Simulation summary

Within r²SCAN, Mn4CoGe4 (Pmm2) is found to have a maximum on-site magnetic moment of 3.56 μB, a spontaneous magnetization of 1.14 T, an abs(P(E<sub>F</sub>)) of 31 % and a lowest energy among non-FM spin configurations, referenced to FM of 18.1 meV per magnetic atom. CsRu(PO<sub>4</sub>)<sub>2</sub> (C2/m) was studied in r²SCANh, where its maximum on-site magnetic moment equals 1.54 μB, its spontaneous magnetization equals 0.00 T and its lowest energy among non-FM spin configurations, referenced to FM equals -46 meV per magnetic atom. GaCrSe2 (Fd-3m) was studied in PBE, where its maximum on-site magnetic moment equals 2.99 μB, its spontaneous magnetization equals 0.43 T, its abs(P(E<sub>F</sub>)) equals 68 % and its lowest energy among non-FM spin configurations, referenced to FM equals 5 meV per magnetic atom. Cs<sub>2</sub>CrSnCl<sub>6</sub> (cesium chromium tin chloride) (C2/c) was studied in r²SCAN+U+rVV10 (remark: the magnetic order is undecided), where its maximum on-site magnetic moment equals 3.42 μB, its spontaneous magnetization equals 0.15 T and its lowest energy among non-FM spin configurations, referenced to FM equals 0.0 meV per magnetic atom. Within r²SCAN+U+rVV10, Ca<sub>2</sub>MnO<sub>4</sub> (calcium manganese oxide) (I4/mmm) is found to have a maximum on-site magnetic moment of 2.46 μB, a spontaneous magnetization of 0.00 T and a lowest energy among non-FM spin configurations, referenced to FM of -73 meV per magnetic atom. In experiments on it, the ordered moment is 2 μB (tetragonal, for Mn, 4.2 K). Cs<sub>15</sub>Mn<sub>2</sub>O<sub>3</sub> (cesium manganese oxide) (P-6) was studied in r²SCAN, where its maximum on-site magnetic moment equals 3.49 μB, its spontaneous magnetization equals 0.00 T, its abs(P(E<sub>F</sub>)) equals 0.0 % and its lowest energy among non-FM spin configurations, referenced to FM equals -40 meV per magnetic atom. Within r²SCAN, BiMn<sub>4</sub>O<sub>3</sub>(SeO<sub>3</sub>)<sub>3</sub> (P1) is found to have a maximum on-site magnetic moment of 4.05 μB, a spontaneous magnetization of 0.43 T and a lowest energy among non-FM spin configurations, referenced to FM of -17 meV per magnetic atom. Within r²SCAN, Co<sub>2</sub>Pt intermetallic (C2/c) is found to have a maximum on-site magnetic moment of 2.07 μB, a spontaneous magnetization of 1.33 T, an abs(P(E<sub>F</sub>)) of 67 % and a lowest energy among non-FM spin configurations, referenced to FM of 134 meV per magnetic atom.